DFT results

Task: estimate the DFT-r2SCAN result for a Sb dopant on a Te site (Sb_{Te}) in Cd2SeTe [P3m1, No. 156] (1 in 9) (remark: doubtful: the moment doesn't fit the electron count, so bands are partly filled on this k-mesh).
Answer: cell spin magnetic moment 0.500 Bohr magnetons and highest spin moment of any atom 0.100 Bohr magnetons